Simulation summary

At the PBE level, Sr<sub>2</sub>NbTiO<sub>6</sub> in P4/mmm (uniaxial strain ∥ [001]: +0.8%) shows a lattice constant a of 3.998 Å, a lattice constant c of 8.080 Å, a density of 5.297 g/cm³, a mean distance to the nearest neighbour of 2.152 Å, a shortest distance from O to its first shell of neighbours of 1.999 Å and a longest distance from O to its first shell of neighbours of 2.026 Å.